First-principles data

solid Fe(C7H8BO2)(C5H5) (C7H8BO2 has SMILES c1cc[c-](B2OCCO2)c1), molecular crystal, space group P212121, 4 formula units per primitive cell by rev-vdW-DF2 (remark: this method missed its lab check on differences between like compounds; melting and decomposition are ignored; this method overstates metal-organics' vapor pressures, on average over tenfold; this functional's sublimation energies depend on the pseudopotentials) => log10(p_vap/Pa) at 25 °C -2.3, log10(p_vap/Pa) at 75 °C 0.4, log10(p_vap/Pa) at 125 °C 2.4, log10(p_vap/Pa) at 175 °C 3.9, sublimation temperature at 1 Torr vapor pressure 391 K
solid Fe(C10H14O2)(CO)3 (C10H14O2 has SMILES CC(=O)OC1=CC(C)(C)CC=C1), molecular crystal, space group P-1, 2 formula units per primitive cell by r2SCAN-D4//rev-vdW-DF2 (remark: the same calculation in rev-vdW-DF2 missed its lab check on differences between like compounds; melting and decomposition are ignored; this method overstates metal-organics' vapor pressures, on average over tenfold) => log10(p_vap/Pa) at 25 °C 0.6, log10(p_vap/Pa) at 75 °C 2.9, log10(p_vap/Pa) at 125 °C 4.7, sublimation temperature at 1 Torr vapor pressure 329 K